{"formula": "Co5Sn7", "sg": "I4mm", "xc": "DFT (r2SCAN)", "shear modulus G [GPa]": 65.5, "tensile modulus [GPa]": 161, "Poisson ratio": 0.23, "density ρ [g cm⁻³]": 8.80, "bulk modulus (K) [GPa]": 97.4, "universal anisotropy index A^U": 0.21}
{"formula": "TiSe3", "sg": "No. 11", "xc": "r²SCAN+rVV10", "shear modulus G [GPa]": 22.8, "tensile modulus [GPa]": 57.1, "Poisson ratio": 0.25, "density ρ [g cm⁻³]": 5.44, "bulk modulus (K) [GPa]": 34.9, "universal anisotropy index A^U": 2.8}
{"formula": "Ge2OF5", "sg": "No. 12", "xc": "DFT (r2SCAN)", "shear modulus G [GPa]": 35.9, "tensile modulus [GPa]": 94.0, "Poisson ratio": 0.31, "density ρ [g cm⁻³]": 4.67, "bulk modulus (K) [GPa]": 78.3, "universal anisotropy index A^U": 2.0}
{"formula": "C8H8HoNO9", "sg": "No. 2", "xc": "r²SCAN+rVV10", "shear modulus G [GPa]": 16.0, "tensile modulus [GPa]": 41.2, "Poisson ratio": 0.29, "density ρ [g cm⁻³]": 2.73, "bulk modulus (K) [GPa]": 25.3, "universal anisotropy index A^U": 4.0}
{"formula": "Ti2Ni9Zn", "sg": "P4/mmm", "xc": "DFT (r2SCAN)", "shear modulus G [GPa]": 99.7, "tensile modulus [GPa]": 258, "Poisson ratio": 0.29, "density ρ [g cm⁻³]": 8.48, "bulk modulus (K) [GPa]": 207, "universal anisotropy index A^U": 0.74}
{"formula": "Co4Pt", "sg": "No. 87", "xc": "DFT (r2SCAN)", "shear modulus G [GPa]": 84.3, "tensile modulus [GPa]": 223, "Poisson ratio": 0.32, "density ρ [g cm⁻³]": 12, "bulk modulus (K) [GPa]": 205, "universal anisotropy index A^U": 1.3}
{"formula": "Ti4Cr2Ge5", "sg": "Ibam", "xc": "DFT (r2SCAN)", "shear modulus G [GPa]": 92.6, "tensile modulus [GPa]": 221, "Poisson ratio": 0.19, "density ρ [g cm⁻³]": 6.57, "bulk modulus (K) [GPa]": 119, "universal anisotropy index A^U": 0.09}
{"formula": "Zr2TaRh", "sg": "No. 123", "xc": "DFT (r2SCAN)", "shear modulus G [GPa]": 52.3, "tensile modulus [GPa]": 141, "Poisson ratio": 0.35, "density ρ [g cm⁻³]": 10.2, "bulk modulus (K) [GPa]": 156, "universal anisotropy index A^U": 0.82}